Crystal & Space group & Functional & Calculated band gap [eV] \\
\hline
SnCa₂GeTe₄ & Pm & G0W0 with spin-orbit coupling & 0.97 \\